Simulation summary

r2SCAN gives AgAuGa2O4 [R3m] a formation energy from the elements of -1.38 eV atom⁻¹.

r2SCAN gives tetragonal Mn3Ga a formation energy from the elements of -0.17 eV atom⁻¹.

r2SCAN+rVV10 gives BaFe2(CN)4 [P1] a formation energy from the elements of -0.03 eV atom⁻¹.

r2SCAN+U gives Ca3CoTc4O12 [Pm] a formation energy from the elements of -2.26 eV atom⁻¹.